Computed values

Q: What does r2SCAN give for B<sub>5</sub>C<sub>2</sub>N<sub>5</sub> [P3m1]?
A: The average volume per atom is 5.9 Å^3/atom.

Task: estimate the r2SCAN+rVV10 result for BaY<sub>2</sub>Te<sub>4</sub> [Pnma].
Answer: crystal density 5.52 g cm⁻³, energy relative to competing phases -42 meV per atom and cohesive energy 4.82 eV/atom